We ran r2SCAN+rVV10 on the clean (10-10) surface of AlN following HF adsorption to a coverage of 6.5 molecules/nm² (0.93 nm² supercell) (remark: from a provisional projection) and found that its mean H-N ICOHP (added H bonded to 1 N) is -8.63 eV and its mean H-N bond order ICOBI (added H bonded to 1 N) is 0.83.